Relaxed structures from a DFT study of Cl on S's site beside Cl on S's site in the same plane in free-standing monolayer 2H-MoS2

They can include metastable forms and reference structures, such as a clean host or a free molecule. Learned potentials proposed many of the starting structures, and made any amorphous part.

A slab (Cl2Mo36S70, net moment 2 μB), relaxed in HSE06:
108
Lattice="18.902 0 0 -9.451 16.3696 0 0 0 19" pbc="T T F"
S 15.645 1.756 7.805
S 3.148 1.848 7.94
S 6.296 1.823 7.912
S 9.435 1.817 7.895
S 12.562 1.811 7.881
S 4.738 4.556 7.932
S 7.881 4.553 7.91
S 11.03 4.554 7.905
S 14.192 4.566 7.924
S -3.148 7.25 7.937
S 0.025 7.258 7.941
S 3.165 7.281 7.933
S 6.311 7.282 7.918
S 9.459 7.281 7.912
S 12.608 7.278 7.917
S -4.724 9.998 7.914
S -1.575 9.984 7.919
S 1.577 9.997 7.914
S 4.733 10.005 7.913
S 7.885 10.008 7.913
S 11.029 10.006 7.914
S -6.306 12.735 7.915
S -3.159 12.726 7.906
S -0.011 12.719 7.9
S 3.141 12.718 7.897
S 6.309 12.731 7.908
S 9.456 12.737 7.919
S 1.555 15.447 7.887
S 4.7 15.428 7.883
S -7.897 15.475 7.937
S -4.743 15.469 7.918
S -1.591 15.455 7.899
S 7.901 15.463 7.926
S 0.027 1.838 7.979
S -1.544 4.561 7.978
S 1.604 4.563 7.968
Mo 17.15 2.626 9.32
Mo 11.009 2.722 9.442
Mo 14.134 2.71 9.429
Mo -1.582 13.637 9.448
Mo 1.565 13.634 9.442
Mo 4.712 13.629 9.445
Mo 6.264 16.341 9.43
Mo -0.011 16.364 9.441
Mo 3.129 16.357 9.431
Mo 3.144 0.011 9.479
Mo 6.298 0 9.456
Mo 4.745 2.73 9.479
Mo 7.878 2.728 9.454
Mo 1.637 2.773 9.516
Mo -3.151 5.46 9.498
Mo 0.07 5.486 9.516
Mo 3.184 5.475 9.497
Mo 6.319 5.464 9.468
Mo 9.458 5.459 9.456
Mo 12.601 5.457 9.463
Mo -4.724 8.186 9.472
Mo -1.569 8.173 9.48
Mo 1.587 8.199 9.481
Mo 4.741 8.196 9.469
Mo 7.886 8.19 9.462
Mo 11.032 8.187 9.463
Mo -6.299 10.914 9.461
Mo -3.151 10.91 9.459
Mo -0.001 10.909 9.458
Mo 3.151 10.914 9.457
Mo 6.307 10.917 9.459
Mo 9.456 10.916 9.464
Mo -7.873 13.642 9.473
Mo -4.728 13.642 9.459
Mo 7.876 13.641 9.465
Mo -9.447 16.367 9.5
S 3.196 1.82 11.041
S 6.321 1.813 11.012
S 9.448 1.809 10.995
S 12.575 1.803 10.984
S 15.694 1.786 10.983
S 7.893 4.545 11.007
S 11.024 4.537 11
S 14.157 4.519 11.001
S 4.766 4.553 11.029
S -3.159 7.286 11.027
S 0.024 7.312 11.042
S 3.177 7.306 11.03
S 6.318 7.284 11.015
S 9.459 7.276 11.008
S 12.6 7.274 11.014
S -4.724 10.009 11.011
S -1.575 10.006 11.011
S 1.58 10.023 11.014
S 4.733 10.018 11.009
S 7.881 10.009 11.01
S 11.031 10.005 11.011
S -6.294 12.729 11.012
S -3.15 12.732 11.002
S -0.006 12.733 10.997
S 3.14 12.734 10.997
S 6.292 12.734 11.003
S 9.45 12.731 11.016
S -7.869 15.447 11.027
S 4.699 15.446 10.985
S -4.723 15.459 11.01
S -1.577 15.455 10.996
S 1.564 15.454 10.986
S 7.843 15.458 11.003
S 1.639 4.583 11.058
Cl 0.082 1.803 11.195
Cl -1.549 4.626 11.195

A slab (Cl2Mo36S70, charge -1, net moment 3 μB), relaxed in HSE06:
108
Lattice="18.902 0 0 -9.451 16.3696 0 0 0 19" pbc="T T F"
S 15.647 1.761 7.794
S 3.152 1.842 7.922
S 6.297 1.816 7.894
S 9.429 1.809 7.877
S 12.55 1.8 7.862
S 4.745 4.549 7.909
S 7.878 4.546 7.889
S 11.013 4.544 7.881
S 14.141 4.543 7.867
S 1.622 4.556 7.934
S -3.132 7.27 7.909
S 0.028 7.281 7.922
S 3.17 7.279 7.913
S 6.312 7.28 7.896
S 9.456 7.278 7.888
S 12.605 7.272 7.891
S -4.722 10.002 7.889
S -1.571 9.996 7.899
S 1.579 10.005 7.898
S 4.734 10.008 7.894
S 7.885 10.01 7.892
S 11.03 10.007 7.892
S -6.305 12.738 7.897
S -3.158 12.73 7.891
S -0.011 12.725 7.886
S 3.142 12.724 7.883
S 6.309 12.737 7.891
S 9.456 12.741 7.901
S 1.551 15.445 7.873
S 4.701 15.434 7.87
S -7.897 15.479 7.921
S -4.741 15.467 7.902
S -1.592 15.454 7.884
S 7.9 15.472 7.913
S 0.017 1.854 7.975
S -1.548 4.589 7.962
Mo 17.139 2.653 9.313
Mo 7.875 2.723 9.436
Mo 10.999 2.716 9.423
Mo 14.117 2.703 9.409
Mo 12.586 5.442 9.435
Mo 15.667 5.423 9.432
Mo 6.321 5.46 9.446
Mo 9.45 5.455 9.433
Mo -4.725 8.187 9.436
Mo 4.746 8.195 9.447
Mo 7.887 8.19 9.439
Mo 11.03 8.184 9.436
Mo -6.298 10.915 9.439
Mo -3.15 10.913 9.44
Mo -0.002 10.919 9.442
Mo 3.154 10.919 9.438
Mo 6.309 10.92 9.438
Mo 9.457 10.918 9.442
Mo -4.728 13.643 9.443
Mo -1.582 13.639 9.435
Mo 1.564 13.636 9.429
Mo 4.714 13.633 9.429
Mo 7.877 13.645 9.448
Mo 6.264 16.347 9.417
Mo -3.153 16.367 9.441
Mo -0.015 16.361 9.427
Mo 3.122 16.354 9.416
Mo 0.005 0.001 9.485
Mo 3.147 0.008 9.463
Mo 4.749 2.725 9.46
Mo 1.647 2.772 9.498
Mo 0.125 5.494 9.488
Mo 3.194 5.465 9.474
Mo -1.548 8.195 9.459
Mo 1.596 8.204 9.459
Mo -7.873 13.644 9.454
S 3.201 1.817 11.023
S 6.321 1.81 10.996
S 9.442 1.806 10.979
S 12.565 1.799 10.967
S 15.687 1.797 10.966
S 4.772 4.549 11.008
S 7.89 4.543 10.987
S 11.014 4.534 10.978
S 14.13 4.503 10.995
S 1.657 4.578 11.048
S -3.163 7.26 10.972
S 0.034 7.323 11.017
S 3.183 7.301 11.005
S 6.321 7.283 10.991
S 9.46 7.274 10.983
S 12.604 7.268 10.979
S -4.724 10 10.985
S -1.575 10.014 10.995
S 1.583 10.026 10.994
S 4.736 10.017 10.987
S 7.883 10.009 10.986
S 11.033 10.001 10.985
S -6.295 12.727 10.992
S -3.152 12.731 10.986
S -0.006 12.736 10.984
S 3.142 12.735 10.981
S 6.294 12.736 10.984
S 9.451 12.731 10.996
S -7.867 15.448 11.011
S 4.698 15.45 10.97
S -4.722 15.456 10.995
S -1.579 15.454 10.983
S 1.56 15.453 10.973
S 7.844 15.463 10.988
Cl 0.088 1.801 11.182
Cl -1.505 4.621 11.206

A slab (Cl2Mo36S70, charge -2), relaxed in HSE06:
108
Lattice="18.902 0 0 -9.451 16.3696 0 0 0 19" pbc="T T F"
S 1.605 4.631 7.522
S 0.008 1.801 7.586
S 3.16 1.807 7.56
S 6.312 1.81 7.601
S 9.462 1.816 7.634
S 7.891 4.548 7.621
S 4.741 4.558 7.589
S -0.01 7.255 7.629
S 3.159 7.306 7.606
S 6.31 7.289 7.618
S 9.463 7.28 7.643
S -1.58 9.991 7.648
S 1.571 10.012 7.624
S 4.732 10.023 7.63
S 7.883 10.014 7.645
S -3.157 12.731 7.643
S -0.002 12.733 7.636
S 3.156 12.745 7.641
S -4.755 15.458 7.632
S -1.578 15.456 7.629
S 1.586 15.465 7.647
S 12.621 1.82 7.668
S 11.042 4.547 7.655
S 14.189 4.547 7.7
S -3.152 7.244 7.663
S 12.613 7.279 7.665
S -4.72 9.999 7.656
S 11.037 10.007 7.655
S -6.305 12.735 7.65
S 9.454 12.733 7.665
S 6.312 12.754 7.656
S -7.971 15.484 7.716
S 4.755 15.482 7.675
S 7.925 15.495 7.729
S 15.815 1.858 7.772
S -1.583 4.367 7.824
Mo 1.562 2.839 8.995
Mo 4.728 2.732 9.121
Mo 0.082 5.423 9.142
Mo 3.164 5.473 9.134
Mo 3.123 0.012 9.173
Mo 6.29 0.003 9.164
Mo 12.601 -0.001 9.211
Mo 7.87 2.724 9.165
Mo 11.023 2.72 9.199
Mo 14.14 2.749 9.248
Mo 6.305 5.461 9.153
Mo 9.45 5.456 9.184
Mo 12.598 5.468 9.218
Mo 15.725 5.492 9.244
Mo -4.711 8.191 9.215
Mo -1.578 8.17 9.198
Mo 1.576 8.189 9.164
Mo 4.73 8.194 9.165
Mo 7.876 8.187 9.18
Mo 11.03 8.189 9.2
Mo -6.289 10.918 9.202
Mo -3.146 10.916 9.195
Mo 0.001 10.913 9.181
Mo 3.147 10.916 9.177
Mo 6.3 10.922 9.189
Mo 9.457 10.91 9.201
Mo -4.729 13.648 9.191
Mo -1.578 13.642 9.181
Mo 1.571 13.641 9.186
Mo 4.724 13.643 9.203
Mo 7.887 13.615 9.224
Mo 11.029 13.613 9.215
Mo -0.006 16.368 9.181
Mo -0.031 0.138 9.302
Mo 6.301 16.367 9.26
Mo -1.376 2.463 9.368
S 3.065 1.887 10.628
S 6.272 1.826 10.7
S 9.429 1.815 10.728
S 1.6 4.517 10.701
S 4.724 4.539 10.679
S 7.862 4.543 10.712
S 11.008 4.546 10.744
S 0.028 7.238 10.704
S 3.153 7.272 10.703
S 6.294 7.269 10.712
S 9.443 7.273 10.732
S -1.564 10 10.735
S 1.576 9.997 10.721
S 4.721 10.002 10.723
S 7.871 9.998 10.735
S 11.033 10.004 10.748
S -3.148 12.742 10.736
S -0.004 12.73 10.729
S 3.14 12.725 10.734
S -4.744 15.487 10.719
S -1.592 15.466 10.721
S 1.559 15.454 10.737
S 12.571 1.808 10.772
S 15.7 1.797 10.822
S 14.15 4.565 10.777
S -3.141 7.302 10.782
S 12.598 7.291 10.757
S -4.716 10.015 10.751
S -6.283 12.733 10.758
S 6.292 12.724 10.753
S 9.459 12.714 10.763
S 4.712 15.445 10.772
S 7.861 15.417 10.81
S -7.875 15.47 10.752
Cl -1.574 4.493 10.902
Cl -0.191 1.662 11.478

A slab (Cl2Mo36S70, charge +2), relaxed in rev-vdW-DF2:
108
Lattice="19.0201 0 0 -9.5101 16.4719 0 0 0 19" pbc="T T F"
S 6.333 1.838 7.87
S 9.514 1.835 7.864
S 12.696 1.84 7.879
S 15.879 1.845 7.907
S 3.149 1.854 7.898
S 1.583 4.574 7.911
S 4.752 4.581 7.881
S 7.924 4.58 7.864
S 11.096 4.581 7.868
S 14.272 4.593 7.893
S -3.183 7.3 7.89
S 0.01 7.29 7.895
S 3.174 7.316 7.881
S 6.342 7.323 7.866
S 9.508 7.323 7.863
S 12.675 7.322 7.873
S -1.586 10.047 7.874
S -4.76 10.061 7.868
S 1.589 10.057 7.871
S 4.759 10.065 7.866
S 7.926 10.066 7.866
S 11.09 10.066 7.866
S -6.349 12.812 7.871
S -3.176 12.809 7.865
S 0.001 12.807 7.863
S 3.178 12.812 7.867
S 6.347 12.811 7.874
S 9.508 12.81 7.879
S -7.949 15.557 7.894
S -4.771 15.565 7.874
S -1.589 15.56 7.863
S 1.594 15.561 7.866
S 4.773 15.563 7.881
S 7.945 15.555 7.901
S -0.017 1.827 7.957
S -1.596 4.562 7.956
Mo 6.336 0.004 9.435
Mo 9.512 0.003 9.43
Mo 12.687 0.004 9.442
Mo 7.927 2.75 9.433
Mo 11.096 2.751 9.437
Mo 6.345 5.496 9.44
Mo 9.508 5.495 9.434
Mo 4.762 8.238 9.441
Mo 7.926 8.237 9.435
Mo 11.089 8.238 9.438
Mo 14.255 8.239 9.449
Mo -3.174 10.976 9.435
Mo 0.001 10.975 9.435
Mo 3.175 10.98 9.436
Mo 6.342 10.978 9.438
Mo 9.509 10.976 9.441
Mo 12.675 10.979 9.437
Mo -4.761 13.726 9.437
Mo -1.587 13.725 9.43
Mo 1.588 13.726 9.432
Mo 4.761 13.724 9.442
Mo 3.156 0.008 9.453
Mo 15.861 0.002 9.467
Mo 17.415 2.735 9.506
Mo 1.592 2.759 9.491
Mo 4.759 2.753 9.454
Mo 14.272 2.755 9.464
Mo 0.015 5.491 9.49
Mo 3.182 5.498 9.467
Mo 12.669 5.496 9.451
Mo 15.821 5.504 9.484
Mo -1.587 8.218 9.45
Mo 1.593 8.235 9.453
Mo 7.925 13.715 9.458
Mo 11.093 13.718 9.454
Mo 9.51 16.443 9.49
S 3.194 1.832 11.031
S 6.353 1.83 11.008
S 9.51 1.831 11.001
S 12.67 1.832 11.014
S 15.818 1.814 11.048
S 1.618 4.596 11.044
S 4.779 4.584 11.023
S 7.93 4.577 11.005
S 11.079 4.577 11.01
S 14.228 4.586 11.034
S -3.19 7.347 11.027
S 0.013 7.341 11.03
S 3.188 7.338 11.023
S 6.348 7.325 11.009
S 9.506 7.322 11.006
S 12.663 7.33 11.016
S -4.761 10.075 11.01
S -1.586 10.064 11.006
S 1.59 10.077 11.009
S 4.758 10.068 11.008
S 7.924 10.061 11.009
S 11.092 10.063 11.009
S -6.334 12.801 11.011
S -3.17 12.811 11.001
S -0.001 12.812 10.999
S 3.169 12.811 11.004
S 6.333 12.797 11.016
S 9.511 12.792 11.022
S -7.908 15.529 11.032
S 4.75 15.548 11.017
S 7.917 15.523 11.039
S -4.754 15.557 11.008
S -1.584 15.557 10.998
S 1.584 15.556 11.001
Cl 0.006 1.815 11.137
Cl -1.597 4.592 11.133

A slab (Cl2Mo36S70, charge +1, net moment 1 μB), relaxed in rev-vdW-DF2:
108
Lattice="19.0201 0 0 -9.5101 16.4719 0 0 0 19" pbc="T T F"
S 6.332 1.835 7.842
S 9.51 1.836 7.83
S 12.689 1.842 7.83
S 15.873 1.843 7.842
S 7.92 4.579 7.838
S 11.097 4.585 7.839
S 6.337 7.319 7.842
S 9.509 7.324 7.839
S 12.678 7.326 7.848
S -4.759 10.063 7.846
S -1.587 10.051 7.847
S 1.585 10.057 7.842
S 4.756 10.061 7.839
S 7.927 10.064 7.84
S 11.093 10.065 7.843
S -6.345 12.811 7.847
S -3.176 12.808 7.838
S -0.001 12.806 7.832
S 3.175 12.809 7.831
S 6.35 12.809 7.841
S -4.769 15.562 7.848
S -1.59 15.559 7.832
S 1.591 15.56 7.827
S 4.771 15.558 7.831
S -0.003 1.806 7.908
S 3.146 1.849 7.874
S -1.608 4.585 7.905
S 1.57 4.566 7.893
S 4.743 4.577 7.858
S 14.273 4.602 7.861
S -3.182 7.308 7.865
S 0.005 7.29 7.873
S 3.166 7.309 7.858
S 9.514 12.808 7.85
S -7.942 15.553 7.868
S 7.953 15.551 7.864
Mo 3.161 0.002 9.429
Mo 6.338 0.002 9.407
Mo 9.512 0.002 9.395
Mo 12.689 0.005 9.395
Mo -1.582 2.749 9.394
Mo 4.759 2.747 9.426
Mo 7.926 2.747 9.403
Mo 11.097 2.748 9.4
Mo 14.264 2.759 9.407
Mo 3.171 5.491 9.443
Mo 6.34 5.492 9.414
Mo 9.507 5.493 9.406
Mo 12.671 5.5 9.421
Mo -1.588 8.227 9.427
Mo 1.589 8.239 9.426
Mo 4.756 8.235 9.414
Mo 7.924 8.235 9.409
Mo 11.09 8.238 9.413
Mo 14.257 8.242 9.426
Mo -3.172 10.979 9.411
Mo 0.001 10.979 9.406
Mo 3.172 10.981 9.404
Mo 6.34 10.977 9.407
Mo 9.509 10.976 9.414
Mo 12.678 10.98 9.413
Mo -4.757 13.726 9.411
Mo -1.585 13.726 9.399
Mo 1.588 13.727 9.395
Mo 4.759 13.727 9.401
Mo 7.929 13.714 9.423
Mo 11.097 13.716 9.428
Mo 6.352 16.464 9.409
Mo 1.58 2.742 9.468
Mo -0.005 5.488 9.466
Mo 15.829 5.515 9.458
Mo 9.521 16.441 9.461
S 3.196 1.828 11.002
S 6.355 1.826 10.98
S 9.514 1.828 10.967
S 12.68 1.83 10.969
S 15.855 1.834 10.957
S 1.603 4.586 11.02
S 4.772 4.577 10.996
S 7.928 4.574 10.976
S 11.083 4.573 10.976
S 14.232 4.576 10.993
S 0.011 7.343 11
S 3.18 7.334 10.996
S 6.343 7.323 10.981
S 9.505 7.319 10.978
S 12.665 7.329 10.991
S -3.187 7.352 11.007
S -4.758 10.077 10.985
S -1.583 10.071 10.981
S 1.589 10.081 10.98
S 4.755 10.069 10.977
S 7.921 10.062 10.979
S 11.093 10.064 10.983
S -6.331 12.802 10.986
S -3.165 12.814 10.974
S 0.003 12.816 10.966
S 3.17 12.816 10.968
S 6.331 12.802 10.978
S 9.51 12.794 10.993
S -7.906 15.526 11.009
S 7.909 15.529 10.996
S -4.749 15.555 10.982
S -1.579 15.557 10.966
S 1.59 15.56 10.96
S 4.754 15.557 10.97
Cl 0.06 1.785 11.173
Cl -1.594 4.649 11.169

A slab (Cl2Mo36S70, net moment 2 μB), relaxed in rev-vdW-DF2:
108
Lattice="19.0201 0 0 -9.5101 16.4719 0 0 0 19" pbc="T T F"
S 9.503 1.83 7.842
S 12.666 1.831 7.839
S 15.804 1.803 7.799
S 7.93 4.579 7.85
S -0.007 12.803 7.846
S 3.167 12.805 7.843
S 4.749 15.544 7.84
S -1.596 15.554 7.846
S 1.576 15.551 7.838
S -0.001 1.836 7.927
S 6.335 1.833 7.852
S 3.155 1.852 7.876
S -1.58 4.573 7.926
S 1.601 4.584 7.885
S 4.759 4.581 7.863
S 11.104 4.582 7.853
S 14.282 4.592 7.877
S -3.173 7.297 7.883
S 0.012 7.297 7.876
S 3.177 7.321 7.863
S 6.347 7.325 7.852
S 9.517 7.325 7.854
S 12.687 7.322 7.866
S -1.587 10.049 7.863
S -4.754 10.061 7.862
S 1.585 10.06 7.853
S 4.761 10.069 7.85
S 7.932 10.071 7.854
S 11.098 10.068 7.859
S -6.345 12.815 7.863
S -3.178 12.807 7.854
S 6.35 12.816 7.854
S 9.514 12.818 7.867
S -7.948 15.567 7.884
S -4.771 15.564 7.862
S 7.949 15.564 7.879
Mo 3.161 0.008 9.441
Mo 6.337 0.002 9.42
Mo 4.764 2.747 9.432
Mo 7.926 2.746 9.416
Mo 11.086 2.742 9.412
Mo 14.249 2.733 9.412
Mo 17.312 2.676 9.359
Mo 3.19 5.502 9.447
Mo 6.351 5.496 9.422
Mo 9.514 5.493 9.418
Mo 12.68 5.492 9.434
Mo -4.756 8.239 9.441
Mo -1.583 8.224 9.441
Mo 1.591 8.243 9.432
Mo 4.765 8.243 9.422
Mo 7.931 8.239 9.42
Mo 11.098 8.238 9.427
Mo -6.339 10.982 9.428
Mo -3.17 10.979 9.426
Mo 0 10.978 9.42
Mo 3.171 10.981 9.416
Mo 6.344 10.984 9.419
Mo 9.514 10.983 9.428
Mo -7.923 13.725 9.442
Mo -4.757 13.728 9.426
Mo -1.589 13.724 9.414
Mo 1.58 13.723 9.409
Mo 4.748 13.721 9.413
Mo 7.927 13.726 9.436
Mo -0.006 16.469 9.409
Mo 3.161 16.466 9.405
Mo 6.322 16.465 9.413
Mo 1.613 2.787 9.453
Mo -3.174 5.5 9.473
Mo 0.051 5.494 9.453
Mo -9.504 16.464 9.474
S 3.192 1.84 11.007
S 6.352 1.828 10.992
S 9.507 1.824 10.981
S 12.665 1.82 10.978
S 15.809 1.808 10.997
S 1.632 4.602 11.033
S 4.783 4.58 11
S 7.934 4.575 10.986
S 11.089 4.568 10.988
S 14.243 4.558 11.001
S -3.178 7.339 11.018
S 0.019 7.335 11.007
S 3.188 7.343 11.001
S 6.349 7.326 10.989
S 9.511 7.32 10.99
S 12.674 7.323 11.003
S -4.754 10.075 10.999
S -1.582 10.067 10.995
S 1.589 10.077 10.992
S 4.759 10.074 10.987
S 7.925 10.067 10.99
S 11.097 10.067 10.996
S -6.332 12.808 11
S -3.167 12.813 10.99
S -0.002 12.812 10.981
S 3.163 12.812 10.981
S 6.331 12.81 10.989
S 9.509 12.805 11.004
S -7.913 15.541 11.019
S 4.739 15.549 10.978
S 7.9 15.547 11.003
S -4.752 15.559 10.995
S -1.585 15.555 10.981
S 1.579 15.553 10.974
Cl 0.054 1.799 11.201
Cl -1.586 4.638 11.198

A slab (Cl2Mo36S70, charge -1, net moment 3 μB), relaxed in rev-vdW-DF2:
108
Lattice="19.0201 0 0 -9.5101 16.4719 0 0 0 19" pbc="T T F"
S -0.021 1.827 7.849
S 3.143 1.846 7.793
S 6.336 1.828 7.767
S 9.511 1.829 7.766
S 12.694 1.835 7.774
S 15.888 1.85 7.807
S -1.593 4.57 7.822
S 1.595 4.585 7.769
S 4.749 4.576 7.776
S 7.925 4.575 7.766
S 11.098 4.577 7.767
S 14.268 4.585 7.777
S -3.177 7.312 7.779
S 0.004 7.282 7.798
S 3.168 7.317 7.778
S 6.339 7.322 7.766
S 9.511 7.323 7.767
S 12.681 7.324 7.773
S -4.754 10.068 7.774
S -1.584 10.05 7.779
S 1.582 10.061 7.771
S 4.755 10.067 7.771
S 7.927 10.069 7.772
S 11.096 10.07 7.772
S -6.342 12.816 7.782
S -3.172 12.811 7.774
S -0.001 12.809 7.771
S 3.172 12.814 7.772
S 6.346 12.818 7.779
S 9.514 12.815 7.785
S -7.943 15.56 7.799
S -4.77 15.563 7.782
S -1.588 15.556 7.769
S 1.589 15.558 7.769
S 4.771 15.568 7.782
S 7.945 15.564 7.804
Mo 6.339 0.001 9.339
Mo 9.511 -0.001 9.334
Mo 12.68 0.002 9.341
Mo 4.761 2.745 9.341
Mo 7.925 2.744 9.333
Mo 11.095 2.744 9.334
Mo 1.572 2.806 9.348
Mo 14.264 2.762 9.349
Mo 6.343 5.492 9.335
Mo 9.51 5.491 9.333
Mo 12.676 5.494 9.341
Mo 15.826 5.503 9.341
Mo -4.757 8.242 9.344
Mo 1.59 8.238 9.345
Mo 4.758 8.236 9.338
Mo 7.925 8.236 9.335
Mo 11.093 8.239 9.337
Mo -6.34 10.981 9.343
Mo -3.167 10.981 9.342
Mo -0.001 10.98 9.34
Mo 3.168 10.981 9.338
Mo 6.34 10.981 9.339
Mo 9.512 10.979 9.344
Mo -4.752 13.729 9.346
Mo -1.585 13.726 9.337
Mo 1.584 13.728 9.337
Mo 4.754 13.73 9.343
Mo 3.157 0 9.36
Mo -1.58 2.774 9.383
Mo 0.039 5.439 9.361
Mo 3.171 5.492 9.355
Mo -1.591 8.222 9.352
Mo -7.921 13.723 9.36
Mo 7.929 13.721 9.357
Mo 9.52 16.44 9.389
Mo 6.354 16.466 9.362
S 6.345 1.829 10.908
S 9.51 1.83 10.901
S 12.677 1.834 10.908
S 15.84 1.836 10.922
S 3.164 1.853 10.905
S 4.768 4.574 10.909
S 7.927 4.574 10.9
S 11.09 4.574 10.904
S 14.249 4.584 10.923
S -3.179 7.324 10.921
S 0.011 7.306 10.906
S 3.177 7.33 10.914
S 6.343 7.32 10.904
S 9.509 7.32 10.902
S 12.674 7.325 10.907
S -4.753 10.07 10.912
S -1.583 10.061 10.91
S 1.584 10.07 10.91
S 4.754 10.066 10.905
S 7.924 10.062 10.906
S 11.096 10.062 10.91
S -6.33 12.805 10.917
S -3.165 12.811 10.91
S 0 12.813 10.906
S 3.167 12.812 10.906
S 6.333 12.804 10.913
S 9.512 12.798 10.922
S -7.905 15.536 10.946
S 7.917 15.531 10.939
S -4.752 15.561 10.914
S -1.583 15.557 10.904
S 1.582 15.557 10.905
S 4.75 15.557 10.914
S 1.618 4.588 10.973
Cl 0.003 1.776 11.198
Cl -1.545 4.569 11.234

A slab (Cl2Mo36S70, charge -2, net moment 4 μB), relaxed in rev-vdW-DF2:
108
Lattice="19.0201 0 0 -9.5101 16.4719 0 0 0 19" pbc="T T F"
S -0.007 1.818 7.85
S 3.147 1.843 7.806
S 6.339 1.828 7.782
S 9.514 1.83 7.782
S 12.697 1.836 7.791
S 15.893 1.855 7.823
S 1.6 4.584 7.774
S 4.75 4.577 7.789
S 7.926 4.573 7.781
S 11.101 4.577 7.786
S 14.267 4.584 7.796
S -3.173 7.312 7.799
S 0 7.295 7.806
S 3.169 7.316 7.789
S 6.341 7.321 7.78
S 9.513 7.321 7.782
S 12.683 7.319 7.793
S -4.754 10.064 7.791
S -1.586 10.052 7.791
S 1.583 10.066 7.781
S 4.754 10.067 7.78
S 7.927 10.068 7.781
S 11.095 10.066 7.783
S -6.34 12.812 7.79
S -3.171 12.811 7.788
S 0 12.81 7.783
S 3.172 12.814 7.781
S 6.344 12.815 7.785
S 9.511 12.813 7.792
S -7.934 15.557 7.798
S -4.767 15.562 7.791
S -1.586 15.557 7.783
S 1.589 15.559 7.78
S 4.768 15.568 7.79
S 7.933 15.553 7.794
S -1.599 4.574 7.851
Mo 7.927 2.745 9.347
Mo 6.344 5.491 9.347
Mo 9.507 5.488 9.348
Mo 4.757 8.239 9.347
Mo 7.927 8.237 9.346
Mo 3.171 10.983 9.346
Mo 6.337 10.979 9.347
Mo -1.583 13.728 9.349
Mo 1.586 13.731 9.347
Mo 4.756 13.73 9.35
Mo 0.005 16.47 9.347
Mo 4.764 2.747 9.352
Mo 11.099 2.744 9.35
Mo -1.555 2.761 9.391
Mo 1.576 2.812 9.36
Mo 14.265 2.766 9.367
Mo 0.054 5.45 9.361
Mo 3.166 5.488 9.364
Mo 12.679 5.489 9.362
Mo 15.804 5.507 9.374
Mo -4.755 8.238 9.362
Mo -1.59 8.231 9.367
Mo 1.591 8.242 9.352
Mo 11.094 8.239 9.351
Mo -3.164 10.981 9.355
Mo -0.004 10.979 9.35
Mo 9.512 10.978 9.351
Mo 12.675 10.978 9.353
Mo -7.923 13.725 9.36
Mo -4.752 13.732 9.354
Mo 7.923 13.725 9.36
Mo 9.5 16.423 9.371
Mo -6.347 16.47 9.366
Mo -3.174 16.468 9.35
Mo 3.167 16.47 9.352
Mo 6.358 16.461 9.366
S 3.166 1.847 10.911
S 6.346 1.827 10.917
S 9.51 1.828 10.913
S 12.681 1.828 10.92
S 15.855 1.832 10.926
S 4.766 4.576 10.919
S 7.925 4.573 10.913
S 11.087 4.572 10.92
S 14.238 4.577 10.949
S -3.179 7.337 10.94
S 0.014 7.309 10.911
S 3.176 7.33 10.919
S 6.342 7.322 10.912
S 9.508 7.32 10.914
S 12.672 7.324 10.923
S -4.755 10.073 10.922
S -1.582 10.066 10.923
S 1.586 10.072 10.917
S 4.753 10.067 10.913
S 7.924 10.064 10.913
S 11.093 10.065 10.92
S -6.334 12.807 10.921
S -3.166 12.814 10.918
S 0.002 12.814 10.914
S 3.169 12.812 10.913
S 6.334 12.806 10.919
S 9.509 12.803 10.922
S -7.917 15.541 10.938
S 7.914 15.532 10.947
S -4.754 15.559 10.922
S -1.582 15.557 10.914
S 1.584 15.556 10.917
S 4.754 15.557 10.92
S 1.615 4.592 10.982
Cl 0.018 1.819 11.226
Cl -1.588 4.599 11.223
